First-principles data

When an Li atom occupying an Ru site in amorphous Ru₅₀Ta₅₀ (average over sites) is calculated with r2SCAN (remark: a learned potential made the glass), the Bader charge of Li is 0.81 e, the Bader region volume of the Li atom is 2.8 Å3, the local moment on the Li atom is 0.0 Bohr magnetons and the distance between Li and the closest atom is 2.43 Å.

We ran r2SCAN on Li on Rh's site at the intrinsic stacking fault on (111) in Rh in Fm3̄m and found that its Bader charge of Li at the site nearest the fault plane is 0.85 e, its distance between lithium and its closest atom, for Li on the site nearest the fault plane is 2.668 Å, its Q_Bader(Li), far from the fault is 0.85 e, its Li nearest-neighbour distance far from the fault plane is 2.67 Å and its relaxation volume at a bulk-like site far from the fault plane is -2.0 Å3.

When isolated Li atom on defective free-standing ML 1T-PtSe₂ (one V_Se, upper Se sublayer) (adsorption geometry, approach from the underside) is calculated with r2SCAN+rVV10, the Bader charge of Li is 0.90 e, the Hirshfeld magnetic moment of Li is 0.01 Bohr magnetons, the M_tot is 1 Bohr magnetons, the r_min(Li–Se) is 2.54 Å and the r_min(Li–Pt) is 2.63 Å.

We ran r2SCAN+rVV10 on one Li atom on free-standing monolayer h-BN with a four-atom hole (one B and its three neighbours) (where it lands) and found that its Bader charge of Li is 0.89 e, its Hirshfeld magnetic moment of Li is 0.07 Bohr magnetons, its M_tot is 1 Bohr magnetons and its r_min(Li–B) is 2.25 Å.

When Li single atom on pristine 1H-phase MoSe₂ monolayer, free-standing (at its landing site) is calculated with r2SCAN+rVV10, the Bader charge of Li is 0.90 e and the r_min(Li–Se) is 2.48 Å.

When an extra Li atom in amorphous sp²-bonded BN (q = +1, ensemble mean over amorphous models, lowest-energy site in each) is calculated with r2SCAN (remark: the glass is a bond-switching model), the Bader charge of Li is 0.91 e and the M_tot is 0 Bohr magnetons.

We ran r2SCAN on Li diffusing interstitially in NZr in Fm3̄m and found that its QTAIM (Bader) net atomic charge of Li at the saddle point is 0.78 e, its magnetic moment of Li at the transition state is 0.0 Bohr magnetons, its V_rel (saddle point) is 10.2 Å3, its d_min(Li-N) at the TS is 1.73 Å and its d_min(Li-Zr) at the TS is 2.05 Å.

When an additional Li atom in BPSG containing three B and two P atoms for every 14 Si atoms (q = +1, mean over supercells) is calculated with r2SCAN (remark: the glass is a bond-switching model), the Bader atomic charge of Li at the migration starting point is 0.93 e, the N↑ − N↓ in the initial state of migration is 0 Bohr magnetons, the distance between Li and the closest neighboring atom in the initial configuration for migration is 1.86 Å and the strain energy of the glass in the initial state of migration is 0.45 eV.

When an extra Li atom in FSG dielectric (SiOF) (7% F) (q = +1, mean over supercells) is calculated with r2SCAN (remark: the glass is a bond-switching model), the Bader net charge q_B of Li at the top of the migration barrier is 0.92 e, the total magnetization at the diffusion saddle point is 0 Bohr magnetons, the Li nearest-neighbor distance at the top of the migration barrier is 1.92 Å and the strain energy of the glass at the transition state of migration is 0.61 eV.

We ran r2SCAN on Li_i in amorphous ZrO₂ (q = +1, mean over supercells) (remark: a learned potential made the glass) and found that its Bader net charge q_B of Li at the top of the migration barrier is 0.86 e, its total magnetization at the diffusion saddle point is 0 Bohr magnetons, its Li nearest-neighbor distance at the top of the migration barrier is 1.68 Å and its strain energy of the glass at the transition state of migration is 1.41 eV.

We ran r2SCAN on an extra Li atom in hydrogenated amorphous silicon carbonitride (SiCN:H) with 39% H (charge +1, mean over cells) (remark: the glass is a bond-switching model) and found that its Bader net charge q_B of Li at the top of the migration barrier is 0.92 e, its total magnetization at the diffusion saddle point is 0 Bohr magnetons, its Li nearest-neighbor distance at the top of the migration barrier is 1.92 Å and its strain energy of the glass at the transition state of migration is 0.41 eV.

When one Li atom on free-standing monolayer 1H-TaS2 with one S vacancy in the upper face (where it lands from above) is calculated with rev-vdW-DF2, the Bader charge of Li is 0.90 e, the Hirshfeld magnetic moment of Li is 0.00 Bohr magnetons, the M_tot is 0 Bohr magnetons, the r_min(Li–S) is 2.36 Å and the r_min(Li–Ta) is 3.06 Å.

When Li_i in amorphous Ta₂N (initially placed in the largest voids and relaxed, averaged over sites) is calculated with r2SCAN (remark: a learned potential made the glass), the Li Bader charge in the transition state for the lowest-barrier migration hop is 0.82 e, the volume enclosed by the zero-flux surfaces around Li at the lowest-barrier hop's saddle point is 2.7 Å3, the magnetic moment of Li at the saddle point of the jump with the lowest migration barrier is 0.0 Bohr magnetons and the closest-atom distance from Li at the transition state of the lowest-barrier diffusion hop is 1.88 Å.

We ran r2SCAN on cleavage through a sheet of Li on Al sites in the (111) plane of Al in Fm3̄m (Γ_Li = 3.63 nm⁻² (1 per 4 primitive 2D cells), cell charge q = 0, cleavage between atomic planes spaced by 2.30 Å, pre-cleavage state with Li in the host) and found that its Bader charge on Li is 0.84 e, its shortest lithium-aluminum distance is 2.817 Å and its elongation along the sheet normal is 0.01 Å.

We ran r2SCAN on Li_i in amorphous Y₂Si₂O₇ (q = +1, mean over supercells) (remark: a learned potential made the glass) and found that its Bader net charge q_B of Li at the top of the migration barrier is 0.89 e, its total magnetization at the diffusion saddle point is 0 Bohr magnetons, its Li nearest-neighbor distance at the top of the migration barrier is 1.72 Å and its strain energy of the glass at the transition state of migration is 1.22 eV.